Simulation summary

Crystal, Case, Method, Result
gaseous Zr(OtBu)2, name: bis(tert-butoxo)zirconium, ωB97M-V//ωB97X-D3(BJ), contribution of zirconium 5s atomic orbitals to the molecular orbital holding the excess electron in the relaxed anion 67 %; contribution of zirconium 4d atomic orbitals to the molecular orbital holding the excess electron in the relaxed anion 26 %; fraction of the relaxed anion's excess-electron orbital outside the occupied free-atom shells 5 %; rms radius of the added electron's orbital at the anion equilibrium geometry 2.6 Å
gaseous Zr(OEt)2, name: diethoxozirconium, ωB97M-V//ωB97X-D3(BJ), contribution of zirconium 5s atomic orbitals to the molecular orbital holding the excess electron in the relaxed anion 68 %; contribution of zirconium 4d atomic orbitals to the molecular orbital holding the excess electron in the relaxed anion 24 %; fraction of the relaxed anion's excess-electron orbital outside the occupied free-atom shells 6 %; rms radius of the added electron's orbital at the anion equilibrium geometry 2.6 Å
gaseous Zr(NH2)(NMe2), name: amido(dimethylamido)zirconium, ωB97M-V//ωB97X-D3(BJ), contribution of zirconium 5s atomic orbitals to the molecular orbital holding the excess electron in the relaxed anion 62 %; contribution of zirconium 4d atomic orbitals to the molecular orbital holding the excess electron in the relaxed anion 21 %; fraction of the relaxed anion's excess-electron orbital outside the occupied free-atom shells 13 %; rms radius of the added electron's orbital at the anion equilibrium geometry 2.8 Å
gaseous ZrF(OH)2, name: fluorodihydroxozirconium, ωB97M-V//ωB97X-D3(BJ), contribution of zirconium 5s atomic orbitals to the molecular orbital holding the excess electron in the relaxed anion 49 %; contribution of zirconium 4d atomic orbitals to the molecular orbital holding the excess electron in the relaxed anion 42 %; fraction of the relaxed anion's excess-electron orbital outside the occupied free-atom shells 6 %; rms radius of the added electron's orbital at the anion equilibrium geometry 2.3 Å
gaseous ZrCl(NH2), name: amidochlorozirconium, ωB97M-V//ωB97X-D3(BJ), contribution of zirconium 5s atomic orbitals to the molecular orbital holding the excess electron in the relaxed anion 65 %; contribution of zirconium 4d atomic orbitals to the molecular orbital holding the excess electron in the relaxed anion 26 %; fraction of the relaxed anion's excess-electron orbital outside the occupied free-atom shells 8 %; rms radius of the added electron's orbital at the anion equilibrium geometry 2.5 Å
gaseous ZrCl, name: zirconium monochloride, ωB97M-V//ωB97X-D3(BJ), contribution of zirconium 5s atomic orbitals to the molecular orbital holding the excess electron in the relaxed anion 82 %; fraction of the relaxed anion's excess-electron orbital outside the occupied free-atom shells 13 %; rms radius of the added electron's orbital at the anion equilibrium geometry 2.7 Å